post-perovskite MgGeO3 in Cmcm, at 2 GPa by DFT-PBEsol → hole eff. mass (directional harmonic avg.) 1.728 mₑ